| formula | case | method | remark | result |
|---|---|---|---|---|
| tellurantimony (Sb$_2$Te$_3$) | O at an interstitial site (O$_{\mathrm{i}}$) | DD-RSH-CAM | a lower state may be missing; a further charge may be stable; a charge may not be stable; this method missed its lab check | most positive stable charge state 0.00 e; minimum stable charge state -2 e |
| β-Ga2O3 (C2/m) with H on 1.11% of the O sites (6.3×10²⁰ cm⁻³) | periodic array of neutral dopants, site beside 3 Ga (1 of them tetrahedral), at the undoped r2SCAN lattice, site symmetry m | r²SCAN | not checked against measurements; another form is close in energy, and other methods may prefer it | lattice strain along a if the cell were freed 0.075 %; lattice strain along b if the cell were freed 0.196 %; lattice strain normal to a and b if the cell were freed 0.143 %; lattice strain Δa/a$_0$ normalised by the number of dopant atoms per unit volume 2.17 Å3; calculated E$_g$(strained) − E$_g$(unstrained) for the dopant-induced lattice strain alone -0.032 eV |
| HF adsorbed on amorphous SiO2 with 2.1 OSiMe3 and 2.1 OH per nm² | coverage 0.69 per nm², intact | CCSD(T)-corrected RPA+rSE//r²SCAN+rVV10 | not checked against measurements; distant slab atoms move, so it may depend on the cell's size; one small patch, and a learned potential made the glass; the surface is metastable, as it has a lower form | adsorption energy, negative when adsorption is favourable -0.50 eV |
| a 3-atom Ru cluster on bare tetragonal W2N(001), of the β-Mo2N type | lowest form found, unreacted with the surface | RPBE | the same calculation in r2SCAN+rVV10 missed its lab check; rests on an intact structure that is metastable against reacting with the surface; the surface is metastable, as it has a lower form | E$_b$/n relative to isolated adatoms (positive = attractive) -0.12 eV; energy cost of splitting off one atom as an isolated adatom 0.26 eV; energy per atom relative to the bulk metal 0.98 eV; per-atom atomization energy of the supported cluster, to free atoms and the bare surface 5.00 eV |
| Ta$_{60}$Si$_{15}$N$_{25}$ as a non-crystalline solid | melt-and-quench method | PBEsol | a learned potential made the glass | density of states at the Fermi level 0.46 states/(eV atom) |
| GaAs (F-43m) at a substitutional C doping level of 6.9×10²⁰ cm⁻³ (As-site dopant fraction x = 3.12%) | periodic dopants in charge state q = 0, undoped lattice parameters from r2SCAN, w/o SOC | r²SCAN | not checked against measurements | E$_{VBM}$ − E$_F$ of the pure host at equal hole concentration with a homogeneous compensating background charge 0.224 eV |
| Nb on Mo's site beside O on S's site in free-standing monolayer 2H-MoS2 | - | r²SCAN+rVV10 | a lower bound, as the guest's own compounds aren't counted; not checked against measurements | neutral defect formation energy under Mo-rich conditions (Nb referenced to bcc Nb, O to O$_2$ gas) -3.43 eV; neutral defect formation energy under S-rich conditions (Nb referenced to bcc Nb, O to O$_2$ gas) -4.82 eV |
| gaseous LaFCl2 | name: dichlorofluorolanthanum | CCSD(T)//ωB97X-D3(BJ) | - | vertical ionization energy 11.25 eV |
| aqueous cleavage of the Si-N bond of SiCl(OH)2-NHSiH3 (a cluster model of nitride with leftover Cl) by OH⁻ | 1 M etchant, 3 more waters treated explicitly, associative channel | B3LYP-D4/C-PCM | this method missed its lab check; a lower path may exist; ωB97M-V's Si-N barriers are far below those from measured etch rates | Gibbs free energy increase at 25 °C between the two points that define the ωB97M-V barrier 66.4 kJ mol⁻¹ |
| gaseous Ta(NtBu)F3⁻ | doublet, anion of: (tert-butylimido)trifluorotantalum | ωB97X-D3(BJ) | - | Hirshfeld charge on Ta 0.51 e; Hirshfeld partial charge of the tert-butylimido (NtBu) ligand -0.51 e; lowest Hirshfeld partial charge on any F atom -0.35 e; most positive stockholder (Hirshfeld) charge of any F atom -0.32 e; Hirshfeld spin population on the Ta atom 0.87; Hirshfeld spin population summed over the atoms of the tert-butylimido (NtBu) ligand 0.04 |
| the gas-phase dissociation HNsBu2 → CH3CH2CH(CH3)NHC(CH3)CH2CH3 + H | parent molecule: di-sec-butylamine | PBE0-D3(BJ)//ωB97X-D3(BJ) | not checked against measurements | BDE at 0 K 3.61 eV |
| amorphous HfO$_2$ film surface carrying 6.7 fluorine atoms per nm² | reaction Hf* + 4 F* + Hacac(g) → Hf vacancy + HfF3(acac)(g) + HF(g) at a top Hf atom (originally bonded to 5 F and 1 O), 1.19 nm² slab cell | HSE06-D3(BJ)//r²SCAN+rVV10 | r2SCAN+rVV10 missed its lab check on which materials etch; one patch of a glass that a learned potential made; the surface is metastable, as it has a lower form | overall reaction energy per atom removed 3.69 eV |